First-principles data

SnF4(001), reaction Sn* + 4 F* + 2 NMe3(g) → Sn vacancy + SnF4(NMe3)2(g) at a top Sn atom (originally bonded to 6 F), 1.65 nm² cell
functional: rev-vdW-DF2//r²SCAN+rVV10
remark: not checked against measurements
energy change of the overall reaction per etched atom: 0.64 eV

gas-phase dissociative electron attachment e⁻ + AsMe2(NEt2) → AsMe(NEt2) + CH3⁻
functional: ωB97M-V//ωB97X-D3(BJ)
remark: not checked against measurements
Eth (thermochemical, 0 K): 2.53 eV

bare rutile SnO2(110), ordered monolayer of the amine C10H6F17N (R-NH2 → RNH2*, R = 1H,1H,2H,2H-perfluorodecyl), 3.11 molecules per nm², 2 per cell
functional: BEEF-vdW on rev-vdW-DF2 geometries
remark: this kind of calculation missed its lab check; sensitive to the slab's thickness; such changes were mostly too negative
vacuum level shift ΔE_vac on coating, excluding band bending: -1.35 eV

SiH4 on PF3-covered, Si-terminated CoSi2(111) (PF3 coverage 1.8 nm⁻²), slab cell with a surface area of 1.12 nm²
functional: optB88-vdW//rev-vdW-DF2
remark: the same calculation in rev-vdW-DF2 missed its lab check on clean surfaces
adsorption energy, with more negative values meaning stronger binding: -0.31 eV
change in E_ads with respect to the pristine surface (positive = less strongly bound): -0.05 eV

clean Cu2O(111) surface, surface O atom (bonded to H and 3 Cu; 0.1 Å below the adsorbate-free surface's top heavy atom) beside reacted HBr (split into Br (on Cu) and H (on O)), adsorption density 0.81 nm⁻²
functional: r²SCAN+rVV10
remark: another termination may be more stable; the surface is metastable, as it has a lower form; includes a rearrangement of the slab; other products may be lower
r(O-H): 0.97 angstrom
minimum bond distance r_min(O–Cu): 1.85 angstrom
length of the longest oxygen–copper bond: 1.94 angstrom

amorphous In-Ga oxide (In:Ga = 1:2), Ga atom (neighbours O at 1.81, 1.95 and 1.96 Å; H at 1.51 Å; nearest metal Ga at 2.79 Å; 1.51 Å from the defect) at an O vacancy with one H 3.4 Å away (charge +1; as H on metal; the missing O was bonded to 1 In and 3 Ga; the metals nearest to the vacant site are Ga at 1.8 Å, Ga at 2.0 Å, Ga at 2.2 Å, In at 2.7 Å and Ga at 3.3 Å)
functional: HSE06 on r²SCAN geometries
remark: such values missed their lab check; a learned potential made the glass
nuclear quadrupole coupling constant C_Q of ⁷¹Ga: -47.0 MHz
asymmetry ηQ of the quadrupole coupling tensor: 0.50

RuSi (Pm-3m, #221), Sb diffusion by exchange with a vacancy, starting from Sb_Ru + V_Ru, lowest-energy pair with Sb moved to the Si site
functional: PBEsol on r²SCAN geometries
remark: not checked against measurements; may not be converged with the cell's size; the host rearranges differently round the pair and the lone vacancy
binding energy of the solute–vacancy pair (positive values mean binding): 0.63 eV

wurtzite GaN, B_Ga-Li_i pair, charge +1, atom: B with 4 N at 1.58 to 1.78 Å and 1 Li at 2.11 Å, part of the defect
functional: r2SCAN
B Bader charge q (ground state): 2.13 e

short-circuited TiN(111)/Al0.67Sc0.33N(0001)/TiN(111) capacitor with a wurtzite film and Ti-terminated electrodes, 8 cation planes thick, ordered alloy with zigzag chains of the rarer cation, rock-salt TiN strained to fit the film, abrupt single-domain model, polarized from bottom to top, with one added H atom in the bottom electrode, one per 55 Å², neutral cell, planes counted from the interface that the polarization points away from
functional: r²SCAN+rVV10
remark: not checked against measurements; the electrode is strained by up to 5.6%
electronic density of states D(EF) in cation layer 1: 0.053 per eV per cation
electronic density of states D(EF) in cation layer 2: 0.0053 per eV per cation
electronic density of states D(EF) in cation layer 3: 0.00059 per eV per cation
electronic density of states D(EF) in cation layer 4: 9.5e-05 per eV per cation
electronic density of states D(EF) in cation layer 5: 0.00020 per eV per cation
electronic density of states D(EF) in cation layer 6: 0.00093 per eV per cation

hexagonal BN, C_N-H_i pair, at the measured lattice, charge -1, spin 1/2, about C3v symmetry, nucleus: B with 3 N at 1.48 Å and 1 H at 1.55 Å, 1.55 Å from the atom with the most spin
functional: r²SCAN on HSE06 geometries
remark: this charge is never the stable one
nuclear quadrupole coupling constant of ¹¹B: 1.32 MHz
Voronoi spin population of the atom: 0.188 electrons

polar Pca2_1 Hf0.5Zr0.5O2(001) slab between the (110) faces of two tungsten electrodes shorted together, 8 cation planes thick, ordered alloy, bcc W strained to the film, abrupt single-domain model, polarization referenced to cubic fluorite, at the top interface all outermost cations replaced by V and 1/2 O added per outermost cation, P pointing away from the top interface
functional: RPBE on r²SCAN+rVV10 geometries
remark: the same calculation in HSE06 missed its lab check; sensitive to spin
Φn (P pointing away from the interface): 1.82 eV
Φn (P pointing toward the interface): 1.81 eV
hole SBH at the interface on the tail side of the polarization vector: 2.37 eV
hole barrier Φh at the interface with positive bound polarization charge: 2.38 eV

ZrO2 (P42/nmc, #137), point defect Sc_Zr
functional: DD-RSH-CAM
remark: less sure for a partly filled d or f shell; this method missed its lab check
ε(-1/+1) − Ev: 2.14 eV